Calculated properties

Calculations on an O atom (bonded to 1 In, 1 Ga and 1 Zn; 2.61 Å from the defect) at an O vacancy holding one H (charge +1; as H on metal; the missing O was bonded to 1 In, 1 Ga and 1 Zn; nearest metals Ga at 1.8 Å, Zn at 1.9 Å, In at 2.2 Å, Zn at 3.2 Å and Ga at 3.2 Å) in amorphous InGaZnO₄ cooled from the melt at 270 K/ps with LAK on r2SCAN geometries (remark: such values missed their lab check; a learned potential made the glass) yield a ¹⁷O quadrupole coupling C_Q (eQV_zz/h) of 5.11 MHz.